half-Heusler PbPtZr was studied in mBJ, where its calculated difference between the lowest direct gap and the fundamental band gap in mBJ equals 0.68 eV.
Within mBJ, Al20Cu3Sb21 (P3) is found to have a calculated difference between the lowest direct gap and the fundamental band gap in mBJ of 0.05 eV.